crystal & system & functional & remark & result \\
\hline
Zr at an Ru site in a-Ru50Ti50 & average over sites & RPBE on r2SCAN geometries & not checked against measurements; a learned potential made the glass; only 1 site gave a value; sites were chosen for an easy hop of the host's atom & hopping barrier to a neighbouring vacant Ru site 0.21 eV \\
chlorine-on-oxygen substitutional defect in amorphous indium-gallium-zinc oxide (In:Ga:Zn molar ratio of 1:3:6) & first shell of the O site before the defect is introduced: Ga at 1.83 Å, Zn at 2.04 Å, In at 2.13 Å & HISS & a learned potential made the glass; not checked against measurements; one site in one model & Fermi level, counted upwards from the conduction band minimum, at which the ion takes two electrons and parts into a neutral O vacancy and a distant ion (charge +1) 0.39 eV \\
interstitial O atom in the vicinity of the a-Al2O3/a-InGa3Zn2O8 interface & site in a-InGa3Zn2O8 at 6.9 Å from interface no. 2, bound to 2 O in the +2 state and to 1 Ga plus 2 In in the -2 state, Fermi energy at the a-InGa3Zn2O8 valence band edge, vs. O2 molecules & HISS & one site in one model; includes a wider rearrangement of the stack; the defect moves or rebonds away from this site; not converged with the cell's size; its depth differs with its charge; not checked against measurements & E^f (q = -1) 3.81 eV \\
H interstitial (H_i) near the interface, o-HfO2(100) on a-SiO2 & within amorphous SiO2, 0.7 Å off interface 1, attached to 1 O in charge state q = +1, to 1 Si in charge state q = -1 & DFT-HSE06 & one site in one model; this method missed its lab check; includes rebonding & configuration-coordinate difference ΔQ between the +1 and -1 charge states 8.1 amu^½ Å \\
gaseous MoCl5(hmds) & name: (bis(trimethylsilyl)amido)pentachloromolybdenum & G0W0@ωB97X-D3(BJ)//ωB97X-D3(BJ) & not checked against measurements & IE of occupied level 7, numbered from the top with degenerate levels merged 11.3 eV; IE of occupied level 8, numbered from the top with degenerate levels merged 11.5 eV; IE of occupied level 9, numbered from the top with degenerate levels merged 11.7 eV; IE of occupied level 10, numbered from the top with degenerate levels merged 12.4 eV; IE of occupied level 11, numbered from the top with degenerate levels merged 12.5 eV; IE of occupied level 12, numbered from the top with degenerate levels merged 13.6 eV \\
In-Ga-Zn oxide (amorphous, 1:3:2 metal atomic ratio) & Zn atom (bonded to 4 O; 3.90 Å from the defect) at an O vacancy with one H 3.9 Å away (charge -1; as H on metal; the missing O was bonded to 1 Ga and 3 Zn; the metals nearest to the vacant site are Ga at 1.6 Å, Zn at 1.6 Å, Ga at 2.0 Å, Ga at 3.2 Å and Ga at 3.3 Å) & HSE06 on r2SCAN geometries & such values missed their lab check; a learned potential made the glass; it may ionize in a larger cell; metals trap two of the electrons, and in HSE06 such forms are almost never as stable as charge +1 & C_Q(⁶⁷Zn) 24.9 MHz \\
clean GaN(10-10) surface & recoil ejection of N from the surface, N atom 0.91 Å below the topmost atom, with 4 N-Ga bonds to the surface, 9.16 eV recoil along the outward surface normal, 0.99 nm² cell, 0 K, single trajectory & r2SCAN molecular dynamics & - & instantaneous restoring force experienced by N at time 55.15 fs 0.61 eV/Å; instantaneous restoring force experienced by N at time 74.76 fs 0.37 eV/Å; instantaneous restoring force experienced by N at time 97.22 fs 0.20 eV/Å \\
In-Ga-Zn oxide (amorphous, 2:3:1 metal atomic ratio) & O atom (bonded to 2 Ga and 2 Zn; 3.00 Å from the defect) at an O vacancy with one H 2.0 Å away (charge -1; as H on metal; the missing O was bonded to 1 In and 2 Ga; the metals nearest to the vacant site are In at 1.5 Å, Ga at 2.0 Å, Ga at 2.6 Å, Zn at 3.3 Å and Ga at 3.4 Å) & DFT-r2SCAN & such values missed their lab check; a learned potential made the glass; it may ionize in a larger cell; metals trap two of the electrons, and in HSE06 such forms are almost never as stable as charge +1 & ¹⁷O C_Q -2.73 MHz; η_Q 0.51 \\